Calculated properties

| compound | symmetry | method | result |
|---|---|---|---|
| Al2Zn3 | R-3m | r2SCAN meta-GGA | states at the Fermi level 0.26 per eV per atom |
| HfMo5V4 | P4/mmm | r2SCAN meta-GGA | plasma frequency 6.24 eV; rms Fermi velocity 5.11 ×10⁵ m/s; resistivity times mean free path 7.09 ×10⁻¹⁶ Ω m²; lowest plasma frequency 4.70 eV; highest plasma frequency 6.88 eV; resistivity times mean free path along best axis 5.82 ×10⁻¹⁶ Ω m² |
| Fr3Cm(PO4)2 | P-3m1 | r2SCAN shifted to the HSE06 gap | refractive index at long wavelengths 1.71; electronic permittivity 2.93; refractive index at 589 nm 1.73; birefringence at long wavelengths 0.026; birefringence at 589 nm 0.028; Abbe number 64 |
| Ba2Pd4Ga3Ge | P-4m2 | r2SCAN meta-GGA | interband ε2 (0.5 eV) 85; interband ε2 (0.75 eV) 50; interband ε2 (1 eV) 39; interband ε2 (1.25 eV) 31; interband ε2 (1.5 eV) 23; interband ε2 (2 eV) 12 |
| AuBi2Sb2Sr4 | C2/m | r2SCAN+rVV10 | quadrupole coupling size (Bi) 844 MHz; highest NQR line (Bi) 129 MHz; field gradient Vzz (Sb) 21.4 ×10²¹ V/m²; field gradient's asymmetry (Sb) 0.10; quadrupole coupling size (Sb) 281 MHz; highest NQR line (Sb) 84.0 MHz |
| GdO8P2Rb3 | P-3m1 | r2SCAN meta-GGA | field gradient Vzz (Gd) 4.64 ×10²¹ V/m²; field gradient's asymmetry (Gd) 0.00; quadrupole coupling size (Gd) 143 MHz; highest NQR line (Gd) 71.3 MHz; field gradient Vzz (P) -2.61 ×10²¹ V/m²; field gradient's asymmetry (P) 0.00 |
| C16H10ClCuN5O | P-1 | HSE06 hybrid DFT | calculated least direct gap 2.37 eV |
| CoFe6Ru | R-3m | r2SCAN meta-GGA | mean Bader charge (Fe) 0.16 e; mean Bader charge (Co) -0.24 e; mean Bader charge (Ru) -0.70 e |
| Li12Mn2O9 | P1 | r2SCAN+U | hole mass (at 13° from a) 8.1 m_e; hole mass (at 10° from the normal to the ac plane) 23 m_e; hole mass (at 8° from the normal to the ab plane) 27 m_e |
| Ti4InPN2 | P-6m2 | r2SCAN meta-GGA | permittivity at 633 nm (ε1) 2.1; permittivity at 633 nm (ε2) 23 |
| AgBSe2 | Cm | r2SCAN+rVV10 | energy of formation -0.05 eV per atom |
| Au4Cu3Mn | Pmma | r2SCAN meta-GGA | mean Bader charge (Mn) 1.03 e; mean Bader charge (Cu) 0.32 e; mean Bader charge (Au) -0.50 e |
| HfNbTi | C2/m | r2SCAN meta-GGA | states at the Fermi level 1.05 per eV per atom |
| NaCaPaO4 | Imma | r2SCAN meta-GGA | energy above hull 72 meV/atom; cohesive energy 6.24 eV/atom; density 5.11 g/cm³; formation energy with spin-orbit coupling -3.272 eV/atom |
| CaLa2ScTe4 | P2/m | r2SCAN+rVV10 | band centre from the Fermi level (filled shells, Te 5s) -12.38 eV; electrons per atom (filled shells, Te 5p) 4.7; band centre from the Fermi level (filled shells, Te 5p) -4.07 eV |
| lithium aluminum disulfide (LiAlS2) | Pna21 | r2SCAN meta-GGA | electron density of states mass 3.7 m_e; effective density of conduction states at 300 K 1.8e+20 per cm³; distance to the next conduction band 0.00 eV; hole mass 2.5 m_e; hole density of states mass 4.1 m_e; effective density of valence states at 300 K 2.1e+20 per cm³ |
| N2PS3Sc6 | C2/m | r2SCAN meta-GGA | colour CIELAB (L*) 53; colour CIELAB (a*) 2; colour CIELAB (b*) -4; colour CIELAB (C*) 5 |
| BaCaCoF6 | P-31c | r2SCAN+U | shear modulus 19.4 GPa; Young's modulus 52.5 GPa; Poisson ratio 0.35; density 3.78 g/cm³; hydrostatic bulk modulus 57.8 GPa; universal anisotropy index 1.6 |
| Ba4InZn | P4/mmm | r2SCAN+rVV10 | unscreened plasma energy of free electrons 2.75 eV; least unscreened plasma energy over polarisations 1.24 eV; lowest plasmon 8.18 eV; plasmonic quality −ε1/ε2 at 633 nm 0.47; sunlight absorbed by an opaque piece 44 %; daylight through a 10 nm film 46 % |
| RbNpWO6 | Imma | r2SCAN meta-GGA | effective density of valence states at 300 K 3.5e+19 per cm³; distance to the next valence band of its spin 0.20 eV; distance to the valence top of the other spin 1.72 eV |
| IrRuScTi | F-43m | r2SCAN meta-GGA | mean Bader charge (Sc) 1.57 e; mean Bader charge (Ti) 1.51 e; mean Bader charge (Ru) -1.14 e; mean Bader charge (Ir) -1.95 e |
| Cu2Ga3Pd | Pmc21 | r2SCAN meta-GGA | shear modulus 46.1 GPa; Young's modulus 122 GPa; Poisson ratio 0.32; density 8.64 g/cm³; hydrostatic bulk modulus 108 GPa; universal anisotropy index 1.1 |
| CaSbZr | I4/mmm | r2SCAN+rVV10 | states at the Fermi level per eV per atom of its element (Ca 3d) 0.41; states at the Fermi level per eV per atom of its element (Zr 4d) 1.40; states at the Fermi level per eV per atom of its element (Sb 5s) 0.010; states at the Fermi level per eV per atom of its element (Sb 5p) 0.10 |
| BeRbS3Sc | Cmcm | r2SCAN meta-GGA | energy above hull 0.0 meV/atom; cohesive energy 4.66 eV/atom; density 2.91 g/cm³ |
| Mg4PtRuSi2 | P-6m2 | r2SCAN meta-GGA | interband ε2 (0.5 eV) 0.96; interband ε2 (0.75 eV) 11; interband ε2 (1 eV) 20; interband ε2 (1.25 eV) 23; interband ε2 (1.5 eV) 18; interband ε2 (2 eV) 10 |
| BiBrPo | P3m1 | r2SCAN+rVV10 | elastic constant (C11) 54.2 GPa; elastic constant (C12) 16.1 GPa; elastic constant (C13) 15.6 GPa; elastic constant (C33) 31.4 GPa; elastic constant (C44) 12.8 GPa; elastic constant (C14) -7.0 GPa |
| Ca8PdPt5 | I-4 | r2SCAN meta-GGA | volume 23.8 Å³ per atom |
| HfFeCo2B | P4/mmm | r2SCAN meta-GGA | volume 11.3 Å³ per atom |
| AgNScY2 | P4/mmm | r2SCAN meta-GGA | bulk modulus 95 GPa |
| AgCaY | I4mm | r2SCAN meta-GGA | hydrostatic bulk modulus 32.4 GPa |
| AgGaO4Si | I-4 | r2SCAN shifted to the HSE06 gap | refractive index at 589 nm (across c) 1.72; refractive index at 589 nm (along c) 1.70 |
| BaGePt3Si | Cmcm | r2SCAN meta-GGA | colour CIELAB (L*) 70; colour CIELAB (a*) 6; colour CIELAB (b*) -4; colour CIELAB (C*) 8 |